First-principles data

r2SCAN (VASP) predicts that interstitial He at the coherent twin boundary on (111) in BP (space group F-43m, cubic) (rotational twin boundary, q = 0, energies referenced to the lowest-energy site in the bulk) (remark: not checked against measurements) has an E_seg (0.0 Å from the fault midplane, coordinated by 3 B + 3 P) of -0.578 eV, a site energy at 4.9 Å from the fault center toward the cation face, next to 4 B of 0.004 eV, a defect site energy at a distance of 7.5 Å from the central plane of the fault in the anion-face direction (coordination: 4 P) of 0.202 eV and a site energy at 8.2 Å from the fault center toward the cation face, next to 4 P of 0.202 eV.